{"formula": "chalcopyrite SnBeP₂", "case": "temperature: 300, grain: 20", "xc": "Boltzmann equation in r2SCAN", "κ_l,avg (300 K, phonon BTE, r2SCAN) [W m-1 K-1]": 35.67, "r2SCAN BTE phonon thermal conductivity κ_ph in the direction of poorest heat conduction at room temperature [W m-1 K-1]": 33.10, "lattice thermal conductivity anisotropy ratio κ_max/κ_min at room temperature (BTE, r2SCAN)": 1.12, "r2SCAN BTE mode-averaged phonon linewidth normalized by frequency at room temperature [%]": 0.28, "off-diagonal share of the lattice thermal conductivity at room temperature from r2SCAN Boltzmann transport [%]": 0.38, "r2SCAN orientationally averaged lattice thermal conductivity κ_lat for 20 nm grains at room temperature [W m-1 K-1]": 3.97}
{"formula": "Ge2As3P", "sg": "Cm", "xc": "HSE", "heat of formation [eV/atom]": -0.02}